Computed values

## Y₄TeSe₂ (R3̄m, #166), neutral Se interstitial (Seᵢ), relative to the pure elements, supercell of 28 atoms
DFT-r2SCAN results
formation energy E_f: -3.58 eV

## InGa4AlSb6 (Cm), neutral Ga-on-Sb antisite (site 3 of 4), 36-atom cell, from the pure elements
PET-OMat-S (machine-learned potential) results
formation energy E_f: 1.11 eV

## NiCoTi₂Si₂ (Pmc2₁, #26), neutral antisite Co on the Ni sublattice (Co_Ni), relative to the pure elements, supercell of 24 atoms
optB88-vdW results
remark: doubtful: it includes the strain energy of another functional's geometry
formation energy E_f: 0.04 eV

## SnGaMg₁₄ (Amm2, #38), neutral H interstitial (Hᵢ), relative to the pure elements, supercell of 32 atoms
LAK results
remark: doubtful: it includes the strain energy of another functional's geometry
formation energy E_f: 0.43 eV

## CdCsCl₂Br (P4/mmm, #123), neutral vacancy on the Cs sublattice (V_Cs), relative to the pure elements, supercell of 40 atoms
SevenNet-l3i5+D3(BJ) (machine-learned potential) results
formation energy E_f: 4.15 eV

## MgScSe2 (P-3m1), neutral Sc interstitial, 36-atom cell, from the pure elements
DFT-HSE06 results
remark: doubtful: it includes the strain energy of another functional's geometry
formation energy E_f: 3.10 eV

## GaCd₂NaO₄ (I4̄2m, #121), neutral vacancy on the Na sublattice (V_Na), relative to the pure elements, supercell of 40 atoms
SevenNet-l3i5 (machine-learned potential) results
formation energy E_f: 3.42 eV

## Sc₄Sb₃Se (Pmm2, #25), neutral vacancy on the Se sublattice (V_Se), relative to the pure elements, supercell of 32 atoms
DFT-PBEsol results
formation energy E_f: 4.68 eV

## In₂Se (P6₃/mmc, #194), neutral vacancy on the In sublattice (V_In), In-rich environment, 24 atoms per supercell
DFT-HSE06 results
remark: doubtful: it includes the strain energy of another functional's geometry
formation energy E_f: -0.28 eV

## Fe14CoGe (Cmmm), neutral Fe vacancy (site 3 of 6), 32-atom cell, from the pure elements
DFT-PBEsol results
formation energy E_f: 2.52 eV

## CrSi₂ (Fddd, #70), neutral vacancy on the Cr sublattice (V_Cr), Si-rich environment, 36 atoms per supercell
PET-OMat-S (machine-learned potential) results
formation energy E_f: 1.52 eV

## In₃Cu₂Au₃Pd (P6̄2m, #189), neutral Cu interstitial (Cuᵢ), relative to the pure elements, supercell of 27 atoms
WC results
remark: doubtful: it includes the strain energy of another functional's geometry
formation energy E_f: 0.31 eV

## VMgO₂ (C2/m, #12), neutral vacancy on the vanadium sublattice (v_V), relative to the pure elements, supercell of 32 atoms
DFT-r2SCAN results
formation energy E_f: 0.47 eV

## Al₅GaP₃As₃ (Pm, #6), neutral antisite Ga on the As sublattice (Ga_As) (site 3 of 3), relative to the pure elements, supercell of 24 atoms
r2SCAN+D3(BJ) results
remark: doubtful: it includes the strain energy of another functional's geometry
formation energy E_f: 3.35 eV

## CuPd₅Se₈ (I4̄m2, #119), neutral vacancy on the Se sublattice (V_Se) (next to 1 Cu and 3 Pd), relative to the pure elements, supercell of 28 atoms
r2SCAN+SOC results
remark: doubtful: it includes the strain energy of another functional's geometry
formation energy E_f: 1.24 eV

## GaCrB₂O₆ (R3̄, #148), neutral vacancy on the B sublattice (V_B), relative to the pure elements, supercell of 40 atoms
DFT-PBEsol results
formation energy E_f: 6.50 eV